With r²SCAN, we obtain for Zr5Ir2In4 (space group Pbam) a principal component of the electric field gradient at the iridium site of 30.0 ×10²¹ V/m², an Ir quadrupolar asymmetry parameter η_Q of 0.25, an abs(C_Q) for Ir of 592 MHz and a highest Ir NQR frequency of 299 MHz.
Calculations on ZnMnZr2 (space group P4/mmm) with r²SCAN yield a magnon bandwidth W of 387 meV, a stiffness constant D in the magnon dispersion E = Dq² of 1520 meV Å² and an exchange stiffness A of 15 pJ/m.
With HSE06 with spin–orbit coupling, we obtain for holes in Ba2Mg3F10 (space group C2/m) (remark: The holes are so heavy that they may hop rather than move in bands, which the calculation assumes) a maximum S²σ/τ at 600 K of 3.3 ×10¹⁰ W/(m K² s) and a maximum S²σ/τ at 900 K of 3.8 ×10¹⁰ W/(m K² s).
Calculations on VInMgO4 (space group C2/m) with r2SCAN with spin–orbit coupling yield an orbital magnetic moment of vanadium with spins along [0.34 0 1] of -0.033 μB.
Calculations on interstitial H in MnP4 (space group Cc) with r2SCAN with HSE06 band edges yield a number of unpaired electrons (q = -1) of 2.
With r2SCAN with HSE06 band edges, we obtain for a Gd substitutional on In (Gd_{In}) in AlInZnO4 (space group Cmcm) (optimal growth conditions for forming the defect) a defect formation energy of the 0 charge state for E_F at the valence band edge of 0.45 eV.
Calculations on Ga2CoFe (space group I4/mmm) with r²SCAN yield an avg. spin mag. moment per Co (own + induced) of 0.68 μB.
Calculations on the HfO2 (010) [Pbca]/TlCl (110) interface with r2SCAN+rVV10 yield an interface dipole potential of 1.51 eV.
With r2SCAN with HSE06 band edges, we obtain for a W substitutional on Nb (W_{Nb}) in double perovskite NbTmBa2O6 (optimal growth conditions for forming the defect) (remark: further charges may be stable) a defect formation energy of the +1 charge state for E_F at the valence band edge of -3.61 eV, a defect formation energy of the 0 charge state for E_F at the valence band edge of -0.04 eV and a defect formation energy of the -1 charge state for E_F at the valence band edge of 4.57 eV.
With r2SCAN shifted to the HSE06 gap, we obtain for K2PdPtO4 (space group Amm2) a direct absorption coefficient at 589 nm of 41 per μm.
Calculations on rhombohedral GeTe (11-20) contacted by Fe (110) with r2SCAN+rVV10 with HSE06 band edges (remark: this method failed a lab check: a barrier's change between two metals on one substrate) yield a p-type barrier height of -0.12 eV.
Calculations on monoclinic SiAs (space group C2/m) with r2SCAN+rVV10 and r2SCAN yield a hole effective mass including the polaron correction of 0.69 m_e.
With r2SCAN with spin–orbit coupling, we obtain for Co2LaGe (space group P63/mmc) a La orbital moment for magnetization along the c axis of -0.007 μB and a m_orb(La) for M ∥ a of -0.020 μB.
Calculations on a Nb substitutional on Hf (Nb_{Hf}) in Sr6CaHfB6O18 (space group R-3) (optimal growth conditions for forming the defect) with r2SCAN with HSE06 band edges (remark: further charges may be stable) yield a defect formation energy of the +1 charge state for E_F at the valence band edge of -3.18 eV, a defect formation energy of the 0 charge state for E_F at the valence band edge of 0.46 eV, a defect formation energy of the -1 charge state for E_F at the valence band edge of 4.94 eV and a defect formation energy of the -2 charge state for E_F at the valence band edge of 10.18 eV.
Calculations on Pd9VHf2 (space group P4/mmm) with r2SCAN with spin–orbit coupling yield a V orbital moment for magnetization along the c axis of -0.006 μB and a m_orb(V) for M ∥ a of -0.014 μB.
Calculations on Cmc21 ZrGeTe4(010) on R3m Sb2TeSe2(0001) with r2SCAN+rVV10 with HSE06 band edges (remark: this method missed its lab check) yield a hole barrier from ZrGeTe4 into Sb2TeSe2 of 0.27 eV and an electron barrier from Sb2TeSe2 into ZrGeTe4 of 0.54 eV.
Calculations on Ir3Nb2Mg (space group P4/mmm) with r²SCAN yield an abs(C_Q) for Nb of 1.83 MHz and a highest Nb NQR frequency of 0.305 MHz.
Calculations on Pt2CoCr (space group P4/mmm) with r²SCAN yield an energy above the ground-state hull of 46 meV/atom.
Calculations on CuNaC2 (space group P4/mmm) (evaluated at temperature T = 300 K) with r²SCAN yield a 50% quantile of the κ_L-weighted phonon frequency distribution of 151 cm-1.
Calculations on orthorhombic monopotassium phosphate with r²SCAN yield a one-dimensional rms displacement of K atoms at 298 K of 0.138 angstrom, a one-dimensional rms displacement of H atoms at 298 K of 0.160 angstrom, a one-dimensional rms displacement of P atoms at 298 K of 0.109 angstrom and a one-dimensional rms displacement of O atoms at 298 K of 0.131 angstrom.
Calculations on a Ga self-interstitial (Ga_{i}) in GaMg2PN4 (space group Pmn21) (optimal growth conditions for forming the defect) with r2SCAN with HSE06 band edges yield a defect formation energy of the +3 charge state for E_F at the valence band edge of -0.55 eV and a defect formation energy of the +2 charge state for E_F at the valence band edge of 2.17 eV.
With r²SCAN, we obtain for the 193Ir Mössbauer effect in Ga3IrSc8 (space group P63mc) an Ir quadrupole splitting of 1.78 mm/s, a principal component of the electric field gradient at the iridium site of 11.5 ×10²¹ V/m² and an Ir quadrupolar asymmetry parameter η_Q of 0.00.
Calculations on GaLi2K3F9 (space group P-3m1) with r²SCAN yield a stiffness constant D in the magnon dispersion E = Dq² of 125 meV Å² and an exchange stiffness A of 0.27 pJ/m.
With r2SCAN with spin–orbit coupling, we obtain for CrBiS2 (space group R-3m) a Cr orbital moment for magnetization along the c axis of -0.019 μB.
With r²SCAN, we obtain for the 193Ir Mössbauer effect in IrCo3Ti4 (space group R-3m) an Ir quadrupole splitting of -0.47 mm/s, a principal component of the electric field gradient at the iridium site of -3.07 ×10²¹ V/m² and an Ir quadrupolar asymmetry parameter η_Q of 0.00.
Calculations on holes in CuRhSnS4 (space group Imma) with HSE06 with spin–orbit coupling yield a S (900 K, doping 1e+18 cm⁻³) of 789 uV/K, a S (900 K, doping 1e+19 cm⁻³) of 592 uV/K, a S (900 K, doping 1e+20 cm⁻³) of 395 uV/K and a S (900 K, doping 1e+21 cm⁻³) of 208 uV/K.
With r2SCAN with spin–orbit coupling, we obtain for CuNi9Cr2 (space group P4/mmm) a Cr orbital moment for magnetization along the c axis of 0.005 μB and a m_orb(Cr) for M ∥ a of 0.006 μB.
With r2SCAN+rVV10, we obtain for the SrAl4O7 (100)/Sb2TeSe2 (0001) interface an interface dipole potential of -0.18 eV.
Calculations on P-3m1 AgScSe2(10-12) on R-3m Ba2PCl(0001) with r2SCAN+rVV10 yield an ideal work of separation of 0.45 J/m².
With r2SCAN with HSE06 band edges, we obtain for a Mn substitutional on Al (Mn_{Al}) in corundum (aluminium oxide) (optimal growth conditions for forming the defect) (remark: further charges may be stable) a formation energy ΔE_f with the Fermi level at the center of the bandgap of 0.70 eV.
With r2SCAN with spin–orbit coupling, we obtain for holes in AuTe2I (space group Pmma) (remark: The undoped crystal's own electrons and holes change the coefficient by 10 μV/K or more up to 10²⁰ per cm³ at 300 K, up to 10²⁰ at 600 K and up to 10²⁰ at 900 K, and the second set's often at heavier doping and lower temperature too. Those values hang on the overlap, and on giving electrons and holes the same relaxation time. r2SCAN can close a real gap. HSE06 gives these bands no gap) a S (300 K, doping 1e+19 cm⁻³) of 1 uV/K and a S (300 K, doping 1e+20 cm⁻³) of 8 uV/K.
Calculations on RbHgSb (space group P63/mmc) with r2SCAN+rVV10 yield an abs(C_Q) for Hg of 427 MHz and a highest Hg NQR frequency of 213 MHz.